We ran PBE+D3(BJ) on Al4TeSe2S (space group R3m) and found that its mean electron mass is 0.40 m_e. When Ga3AlIn2N6 (space group #157) (uniaxial [1-100] strain of +3%, laterally clamped) is calculated with PW91, the mean electron mass is 0.13 m_e. When 3C-carborundum (space group #216) (uniaxial strain ε = +1.5% along [110]) is calculated with WC (remark: doubtful: the result may have an error that comes from the set-up or the analysis), the mean electron mass is 0.30 m_e. Experimentally, unstrained SiC (zincblende, F-43m) has an electron mass of 0.31 m_e. When CdBe2N2 (space group #164) is calculated with LDA, the mean electron mass is 0.24 m_e.